Calculations on a (100) slab of HfZr2Si2 (space group P4/mbm, tetragonal) (outermost layer a half layer of Hf, subsurface Si) with r2SCAN yield a vertical relaxation of surface hafnium (negative towards the centre of the slab) of -0.17 angstrom.

Calculations on the (01-12) surface of Pd6Te (space group R-3m) (ending in Pd over Pd, Pd and Te) with r2SCAN yield a vertical relaxation of surface palladium (negative towards the centre of the slab) of -0.21 angstrom.

With r2SCAN, we obtain for a (001) slab of Sc8RhPd2 (space group C2/m, monoclinic) (outermost layer Sc, subsurface ScPd) a vertical relaxation of surface scandium (negative towards the centre of the slab) of -0.18 angstrom.

Calculations on the (110) surface of Ca3Ir4Si4 (space group I-43m) (ending in half a plane of Ca over Si) with r2SCAN yield a vertical relaxation of surface calcium (negative towards the centre of the slab) of -0.28 angstrom.

With r2SCAN, we obtain for the (-221) surface of Mg4TiN4 (space group P-1) (ending in Mg4TiN4 over Mg4TiN4) a vertical relaxation of surface titanium (negative towards the centre of the slab) of -0.04 angstrom.

Calculations on a (001) slab of YBiO4 (space group P2/c, monoclinic) (outermost layer O, subsurface O and YBi) with r2SCAN yield a vertical relaxation of surface oxygen (negative towards the centre of the slab) of -1.22 angstrom.

With r2SCAN+rVV10, we obtain for a (100) slab of C12H8Hg2I4N6 (space group P-1, triclinic) (outermost layer I, subsurface H, CH, CH, C, N and Hg) a vertical relaxation of surface iodine (negative towards the centre of the slab) of 0.06 angstrom.

With r2SCAN+rVV10, we obtain for a (10-1) slab of TeSeO (space group P2_1/m, monoclinic) (outermost layer Te, subsurface O) a vertical relaxation of surface tellurium (negative towards the centre of the slab) of -0.02 angstrom.

Calculations on a (001) slab of PbFCl-type praseodymium oxychloride (outermost layer Cl, subsurface Pr) with r2SCAN yield a vertical relaxation of surface chlorine (negative towards the centre of the slab) of 0.07 angstrom.

Calculations on a (101) slab of ScHfSb (space group P4/nmm, tetragonal) (outermost layer Sb, subsurface Hf) with r2SCAN yield a vertical relaxation of surface antimony (negative towards the centre of the slab) of -0.01 angstrom.

With r2SCAN, we obtain for the (110) surface of Ba2AgMoO6 (space group C2/m) (ending in half a plane of Ag over BaO2) a vertical relaxation of surface silver (negative towards the centre of the slab) of -0.14 angstrom.

Calculations on a (121) slab of orthorhombic yttrium nickelate (outermost layer O, subsurface 4 O and Y) with r2SCAN yield a vertical relaxation of surface oxygen (negative towards the centre of the slab) of -0.76 angstrom.

With r2SCAN, we obtain for a (010) slab of LaMo2SbO9 (space group C2/c, monoclinic) (outermost layer 2 Sb, subsurface 2 O, 2 O and 6 O) a vertical relaxation of surface antimony (negative towards the centre of the slab) of -0.17 angstrom.

With r2SCAN, we obtain for a (100) slab of Ba7In2Se6F8 (space group C2/m, monoclinic) (outermost layer Se, subsurface Se, BaIn, Ba, F, F and Se) a vertical relaxation of surface selenium (negative towards the centre of the slab) of -0.11 angstrom.

Calculations on a (11-20) slab of Mn2GaCr3Se8 (space group R-3m, rhombohedral) (outermost layer a half layer of Se, subsurface a half layer of Cr, a half layer of Se and Mn2GaCrSe4) with r2SCAN yield a vertical relaxation of surface selenium (negative towards the centre of the slab) of -0.01 angstrom.

With r2SCAN, we obtain for a (101) slab of Ag6GeO4(SO4) (space group I4_1/amd, tetragonal) (outermost layer a half layer of Ag2O2, subsurface 2 O) a vertical relaxation of surface silver (negative towards the centre of the slab) of -0.70 angstrom and a vertical relaxation of surface oxygen (negative towards the centre of the slab) of 0.19 angstrom.